{"compound": "quartz (silica)", "space_group": "#154", "system": "substitutional P on the O site (P(O)), total spin moment of 0 μB in the +3 charge state and 1 μB in the +2 charge state", "method": "HSE06 hybrid DFT", "remark": "it has rearranged away from the named sites; one charge is never the lowest (negative U); a lower electronic state was found; an unsure charge correction; such energies were too low in their lab check", "vertical emission energy if radiative (electron capture at charge +3) [eV]": 3.89, "vertical photoionization energy (hole release from charge +3) [eV]": 3.93}
{"compound": "gas-phase dissociation Ir(Me-amd)(CO)⁻ (rearranged) → Ir(Me-amd)⁻ (rearranged) + CO", "system": "Me-amd: N,N'-dimethylacetamidinato", "method": "ωB97M-V//ωB97X-D3(BJ)", "remark": "not checked against measurements; far from the other functionals; includes a large, rough spin-orbit shift", "dissociation energy at 0 K [eV]": 3.49}
{"compound": "XeF2 on unpassivated, bare Ni(111)", "system": "coverage 1.20 per nm², reacted: split into Xe (unbound) and 2 × F (on Ni), 2 Xe-F bonds opened", "method": "rev-vdW-DF2", "remark": "the same calculation in r2SCAN+rVV10 missed its lab check", "reactive adsorption energy from the gas (negative if exothermic) [eV]": -4.53}
{"compound": "WC-type tantalum nitride", "measured": "a = 2.936, c = 2.886 Å (WC type)", "method": "r2SCAN meta-GGA", "lattice constant a [Å]": 2.9365, "lattice constant c [Å]": 2.8847}